At the r2SCAN+rVV10 level, YScTe3 (space group P2/m, monoclinic) shows a calculated band-gap energy of 0.51 eV.

At the G0W0 with spin-orbit coupling level, Ga4Al2Te3S3 (space group Cm, monoclinic) shows a calculated band-gap energy of 1.49 eV.

According to HSE06, Zr3MoN5 (space group P2_1/m, monoclinic) has a calculated band-gap energy of 0.70 eV.

When FeS (P-62c) is measured, the band gap is 0.1 eV (p-type). According to HSE06, FeS (space group P4_2/mnm, tetragonal) has a calculated band-gap energy of 1.25 eV.

At the HSE06 level, ordered In0.875Ga0.125P (space group F-43m, cubic) shows a calculated band-gap energy of 1.41 eV.

At the HSE06 level, Sr5Bi6NiO12Br6 (space group Amm2) shows a calculated band-gap energy of 3.24 eV.

At the HSE06 level, MgAl2O4 (space group Imma, orthorhombic) (ISPIN = 1) shows a calculated band-gap energy of 6.67 eV.

According to HSE06, BeMnAl2O6 (space group I4_1/amd, tetragonal) has a calculated band-gap energy of 3.05 eV.

According to r²SCAN, CoRh2 (space group P6_3/mmc, hexagonal) has a calculated band-gap energy of 0.00 eV.

At the HSE06+D3 level, ZrO(C2O4) (space group C2/c, monoclinic) shows a calculated band-gap energy of 4.66 eV.

At the DD-RSH-CAM with spin-orbit coupling level, BaCl2 (space group I4_1/amd, tetragonal) shows a calculated band-gap energy of 9.39 eV.

According to HSE06, MnFeF6 (space group C2/c, monoclinic) has a calculated band-gap energy of 3.15 eV.